Calculated properties

r2SCAN meta-GGA gives a Zn atom (bonded to 4 O; to 3 O without the defect; 3.70 Å from the defect) at an O vacancy holding two H (charge +2; as one H on metal and a hydroxyl; the missing O was bonded to 2 In and 1 Zn; nearest metals Zn at 1.9 Å, In at 2.0 Å, In at 2.0 Å, In at 3.2 Å and Zn at 3.9 Å) in amorphous In-Zn oxide (In:Zn = 1:2) (remark: not checked against measurements; a learned potential made the glass; without the cell's charged background, about 0.2 eV higher per unit of positive charge; with the core hole its sign may differ) an initial-state Zn 1s binding-energy shift (relative to its element's mean in the defect-free film) of 0.49 eV and an initial-state Zn 1s binding-energy shift (relative to the same atom without the defect) of -0.19 eV. r2SCAN meta-GGA predicts that a Zn atom (bonded to 4 O; 3.96 Å from the defect) at an O vacancy (charge 0; the missing O was bonded to 4 Zn; nearest metals Zn at 1.7 Å, Zn at 1.7 Å, Zn at 1.8 Å, Zn at 2.4 Å and Zn at 3.2 Å) in amorphous In-Zn oxide (In:Zn = 1:5) (remark: not checked against measurements; a learned potential made the glass; with the core hole its sign may differ) has an initial-state Zn 1s binding-energy shift (relative to its element's mean in the defect-free film) of -0.27 eV and an initial-state Zn 1s binding-energy shift (relative to the same atom without the defect) of -0.05 eV. r2SCAN meta-GGA gives a Zn atom (bonded to 4 O; 3.53 Å from the defect) at an O vacancy (charge 0; the missing O was bonded to 1 Ga and 3 Zn; nearest metals Ga at 1.6 Å, Zn at 1.7 Å, Zn at 2.6 Å, Zn at 2.8 Å and Ga at 3.2 Å) in amorphous ternary oxide containing gallium and zinc in a mole ratio of 1 to 5 (remark: not checked against measurements; a learned potential made the glass; with the core hole its sign may differ) an initial-state Zn 1s binding-energy shift (relative to its element's mean in the defect-free film) of 0.17 eV and an initial-state Zn 1s binding-energy shift (relative to the same atom without the defect) of 0.26 eV. r2SCAN meta-GGA predicts that a Zn atom (bonded to 4 O; 3.62 Å from the defect) at an O vacancy (charge +2; the missing O was bonded to 3 Zn; nearest metals Zn at 2.1 Å, Zn at 2.7 Å, Zn at 2.7 Å, Ga at 3.2 Å and Zn at 3.3 Å) in amorphous Ga-Zn oxide (Ga:Zn = 1:2) (remark: not checked against measurements; a learned potential made the glass; includes a lasting rearrangement of the glass; without the cell's charged background, about 0.2 eV higher per unit of positive charge; with the core hole its sign may differ) has an initial-state Zn 1s binding-energy shift (relative to its element's mean in the defect-free film) of -0.05 eV and an initial-state Zn 1s binding-energy shift (relative to the same atom without the defect) of 0.51 eV. r2SCAN meta-GGA predicts that a Zn atom (neighbours O at 1.92, 1.93, 1.98 and 2.08 Å; nearest metal In at 2.90 Å; 2.21 Å from the defect) at an O vacancy (charge +2; the missing O was bonded to 1 In and 2 Zn; nearest metals Zn at 2.2 Å, In at 2.2 Å, Zn at 2.2 Å, Zn at 2.5 Å and Zn at 2.8 Å) in amorphous ternary oxide containing indium and zinc in a mole ratio of 1 to 3 (remark: not checked against measurements; a learned potential made the glass; without the cell's charged background, about 0.2 eV higher per unit of positive charge; with the core hole its sign may differ) has an initial-state Zn 1s binding-energy shift (relative to its element's mean in the defect-free film) of 0.18 eV and an initial-state Zn 1s binding-energy shift (relative to the same atom without the defect) of 0.60 eV.